Computed values

According to GGA-PBEsol, the indium gallium gold sulfide InGaAu2S6 [P1] has an E_mix (ref. InAuS3 and GaAuS3, both Cc) of -1.610 meV/atom.